Simulation summary

| crystal | space group | theory | remark | enthalpy of mixing ΔH_mix from the C2/m end members LaY5As6 and LaY5P6 [meV per atom] |
|---|---|---|---|---|
| LaY5As3P3 | Cm, #8 | BEEF-vdW | doubtful: it includes the strain energy of another functional's geometry | 5.850 |